DFT-r2SCAN run on gallium dangling bond back-bonded to three N atoms with an Cl atom added, near the interface of SiO2 on the polar faces of Al0.25Ga0.75N, 0.5 Å from interface 1 on the Al0.25Ga0.75N side, metal-face Al0.25Ga0.75N(0001) in contact with SiO2 (remark: one site in one model; shallow levels aren't counted; a lower structure may be missing; the passivant also bonds to other atoms) finished: lowest-energy charge state over the entire Al0.25Ga0.75N bandgap = 0.00 e
DFT-HSE06 run on Mg on Ga's site with added H near the interface of Si3N4 on the polar faces of Al0.25Ga0.75N, 3.1 Å from interface 1 on the Al0.25Ga0.75N side, metal-face Al0.25Ga0.75N(0001) in contact with Si3N4 (remark: one site in one model; shallow levels aren't counted; its depth differs with its charge) finished: lowest-energy charge state over the entire Al0.25Ga0.75N bandgap = 0.00 e